| Crystal | System | Theory | Remark | Percentage contribution of molybdenum to the conduction band minimum (CBM) [%] | Conduction-band-edge spin splitting ΔE_c (minority − majority) [eV] |
|---|---|---|---|---|---|
| α-Ga2O3 (R-3c) doped with Mo on 6.25% of the Ga sites (2.6×10²¹ cm⁻³) | without spin-orbit coupling, periodic arrangement of neutral dopant atoms, undoped bulk r2SCAN cell dimensions | DFT (r2SCAN) | not checked against measurements | 1.1 | 0.050 |